A sheet of GeP [C2/m] (2 layers) was studied in PBE+D3(BJ), where its CBM depth below vacuum equals 4.21 eV.
The (0001) face of rhombohedral diindium trisulfide (In2S3) [R-3c] (11.9 Å thick film) was studied in PBEsol, where its CBM depth below vacuum equals 5.85 eV.
the α-PbO2-type titanium(IV) oxide(100) surface (6.9 Å thick film) was studied in HSE03, where its CBM depth below vacuum equals 4.99 eV. Measurements on TiO2 (phase not stated) find an electron affinity of 4.2 eV (approximate, solar cell photoanode).
the zinc blende copper monochloride(110) surface (7.7 Å thick film) was studied in LDA (remark: doubtful: the cells may differ in a second way, such as a distortion that only some of them made, so their differences needn't come from the stated change), where its CBM depth below vacuum equals 3.88 eV.